First-principles data

formula, symmetry, functional, remark, ΔH_f [eV atom⁻¹]
Ga5AlAs6, "P31m, #157", PBEsol, -, -0.33
HgAsP, "R3m, #160", r2SCAN-L, -, 0.03
Rh4Bi4Se3S, R3, r2SCAN, -, -0.48
Hg3ZnSe4, "I-42m, #121", MS-B86bl, -, -0.28
La2ZnCd, "Pmm2, #25", SOGGA, -, -0.27
Ti6VMoC4, "R3m, #160", SOGGA, -, -0.60
V3Te2, "I4/mmm, #139", vdW-DF3-opt2, doubtful: it includes the strain energy of another functional's geometry, -0.18
LaCaSi4, "I-4m2, #119", r2SCAN, -, -0.57
CaFeBiHfO6, "R3, #146", HSE06, not the ground state, -2.36
Ag2CdSiSe4, "I-42m, #121", rSCAN, doubtful: it includes the strain energy of another functional's geometry, -0.43
TiRuIr6, P4/mmm, SCAN, -, -0.44
NiGeSb, "R-3m, #166", LDA, doubtful: it includes the strain energy of another functional's geometry, -0.16
Ti2HfZn, I4/mmm, r2SCAN, -, -0.07
Cs5NaH4F2, "Cmmm, #65", PBEsol, -, -0.97
SrGe2Te3, "P-3m1, #164", rSCAN, -, -0.59
AuHg2BSe2S2, "Pmn2_1, #31", HSE06, -, -0.19
FeCo2Ga3, "P4/mmm, #123", PBEsol, -, -0.27
Sr2InO3H, "I4mm, #107", PBEsol, -, -1.90
Zr2GaSb3, "P-4m2, #115", PET-MAD-S 1.6 (machine-learned potential), -, -0.66
BaAlGaPo4, "I222, #23", PET-MAD-S 1.6 (machine-learned potential), -, -0.76
Na2LiMoF6, "Fm-3m, #225", HSE06, -, -2.73
PtCuAl2, "Cmme, #67", PET-MAD-S 1.6 (machine-learned potential), -, -0.66
Y4Ga2O, "I4/mmm, #139", LDA, -, -1.34
Mn3FeNi2, "P4/mmm, #123", SevenNet-l3i5 (machine-learned potential), doubtful: it relaxed to a cell whose proportions differ from the given one's by over 8%, -0.04
MoAu5, "Cmmm, #65", PBEsol, not the ground state, 0.25
Y2In3Ga3P8, "P3m1, #156", SCAN, doubtful: it includes the strain energy of another functional's geometry, -0.54
KNa2SbS2Se2, "Fmm2, #42", WC, doubtful: it includes the strain energy of another functional's geometry, -0.81
Rb2CuBr3Cl, "Amm2, #38", r2SCAN, not the ground state, -1.48
LaNi4Zn2, "I4/mmm, #139", PBEsol, -, -0.25
V3Ag, "Pm-3n, #223", r2SCAN, doubtful, 0.28
Ti4Mn, I4/m, HSE06, -, 0.17
Fe2Ga2Ge, "P-3m1, #164", SevenNet-0 (machine-learned potential), not the ground state, -0.21